compound & symmetry & system & experiment & functional & calculated direct gap Eg,dir [eV] \\
\hline
BeZn4S3Te2 & R3m, No. 160 & - & - & sX-LDA & 1.104 \\
BaTa2O6 & P4/mmm, No. 123 & - & BaTa2O6 (tetragonal, P4/mbm): band gap = 3.8 eV & MS2 & 2.720 \\
SrO2 & Immm & at 5 GPa & - & HSE06 & 4.469 \\
Mg6TiO8 & Fm-3m, No. 225 & - & - & LDA+U & 4.051 \\